Calculations on the (100) surface of Ag2CrF8 (space group P21/c) with r²SCAN yield an adsorption energy of whole H2 in r2SCAN of -0.06 eV.
With r²SCAN, we obtain for CsCl-type ScRh a root-mean-square Fermi velocity of 6.99 10⁵ m/s, a plasma frequency along a of 4.55 eV, a plasma frequency along b of 4.55 eV and a plasma frequency along c of 4.55 eV.
With r²SCAN, we obtain for ScMn$_2$Pt$_9$ (space group P4/mmm) a volume of 15 Å³/atom.
With QSGW with the vertex, we obtain for NaLaOsH6 (space group F-43m) a band gap by QSGW with the vertex of 4.31 eV and a least direct gap by QSGW with the vertex of 4.49 eV.